formula  symmetry  system  theory  remark  result  experimental value
c-BN(110) slab  -  BN-terminated, with BN beneath, from the bulk band edges  HSE  -  electron affinity 2.03 eV  BN (cubic, F-43m): electron affinity = -0.3 eV
TiSn3O8  #71  Nb atom occupying a Ti lattice site  HSE  further charges may be stable  zero phonon line (hole capture at charge 0) 2.97 eV; relaxation energy (hole capture at charge 0) 0.78 eV; mean phonon energy (hole capture at charge 0) 82 meV; lower bound on the Huang Rhys factor (hole capture at charge 0) 9.6; classical barrier to nonradiative capture (hole capture at charge 0) 1.54 eV; emission peak if radiative (hole capture at charge 0) 2.19 eV  -
RhPb  P6/mmm  (0001) surface, ending in half a plane of Pb over Rh3Pb  r²SCAN  -  work function 4.18 eV  -
Mg8Rh4B  Fd-3m  neutral Rh vacancy, Rh-rich  r²SCAN  -  formation energy 1.83 eV  -
Nb0.25Au0.75  #229  random solid solution  r²SCAN  The cell didn't keep the structure that is given, since it was strained by 20%, so its values are those of a distorted form  mean lengths of the given structures bonds (Nb–Nb) 2.89 Å; mean lengths of the given structures bonds (Nb–Au) 2.91 Å; mean lengths of the given structures bonds (Au–Au) 2.93 Å  -
Sr3P6O6N8  #147  C atom occupying an O lattice site  HSE  -  transition level above valence band (-1/-2) 3.54 eV; transition level below conduction band (-1/-2) 2.47 eV  -
Ti2SnO6  P-31m  interstitial Ti, in the growth that favours it most  r²SCAN with HSE06 band edges  further charges may be stable  formation energy with Fermi level in mid gap -4.09 eV  -
Ba2TiS4  #11  Ta atom occupying a Ti lattice site, in the growth that favours it most  r²SCAN+rVV10 with HSE06 band edges  further charges may be stable  formation energy with Fermi level at valence band top (charge +1) -1.46 eV; formation energy with Fermi level at valence band top (charge 0) 1.23 eV  -
cubic Laves phase SrPt2  -  neutral Pt vacancy, Pt-rich  r²SCAN  -  formation energy 2.14 eV  -
SrMg4Ge2(100) slab  #136  terminated by a half-occupied layer of Sr, with Mg beneath  r²SCAN  -  outer atoms move out from slab middle (Sr) -0.21 Å  -
Mg6TiO8  #225  interstitial O  r²SCAN with HSE06 band edges  -  zero phonon line (electron capture at charge +1) 4.07 eV; relaxation energy (electron capture at charge +1) 1.51 eV; emission peak if radiative (electron capture at charge +1) 2.57 eV; emission width at 300 K (electron capture at charge +1) 0.84 eV  -
SrYAgS3  Pnma  S vacancy, site 4c at 0.12 0.25 0.87, in the growth that favours it most  r²SCAN with HSE06 band edges  further charges may be stable  formation energy with Fermi level at valence band top (charge +2) 0.58 eV; formation energy with Fermi level at valence band top (charge +1) 1.29 eV; formation energy with Fermi level at valence band top (charge 0) 1.91 eV  -